Computed values

3C-SiC (F-43m), +2.4% [001]/[110] shear strain; Tersoff (force field); elastic strain energy: 4.460 meV/atom; shear stress: 5.748 GPa
Cu$_{10}$Hg$_{2}$Sb$_{4}$S$_{13}$ (I-42m), under biaxial strain of -2% in the (001) plane; SevenNet-l3i5+D3(BJ) (machine-learned potential); elastic strain energy: 2.823 meV/atom; mean in-plane stress σ$_{∥}$ (positive = tensile): -1.175 GPa
MgCoO$_{2}$ (Pmmm), under biaxial strain of -1% in the (100) plane; PET-OMat-S (machine-learned potential); elastic strain energy: 1.985 meV/atom; mean in-plane stress σ$_{∥}$ (positive = tensile): -3.268 GPa
ordered PbS$_{0.25}$Se$_{0.75}$ (I4/mmm), +2.25% axial strain along [001] at fixed cross-section; GFN1-xTB (tight binding); elastic strain energy: 10.85 meV/atom; σ$_{uniaxial}$ (tensile > 0): 5.826 GPa
Hf$_{3}$Si$_{3}$N$_{8}$ (R3), +1.12% [0001]/[1-100] shear strain; PET-OMAD-S (machine-learned potential); elastic strain energy: 0.365 meV/atom; shear stress: 0.891 GPa
Mo3Ru6Co (P3m1), -0.75% biaxial strain in the (0001) plane; PET-OMat-S (machine-learned potential); elastic strain energy: 2.463 meV/atom; mean in-plane stress σ$_{∥}$ (positive = tensile): -3.783 GPa
ordered Hf$_{0.5}$Ti$_{0.5}$O$_{2}$ (P4/nbm), under biaxial strain of -0.8% in the (001) plane; DFT-PBEsol; elastic strain energy: 2.094 meV/atom; mean in-plane stress σ$_{∥}$ (positive = tensile): -3.753 GPa
zinc-blende InP, -4.5% biaxial strain in (001), no Poisson relaxation; SevenNet-0 (machine-learned potential); elastic strain energy: 47.88 meV/atom; mean in-plane stress σ$_{∥}$ (positive = tensile): -7.009 GPa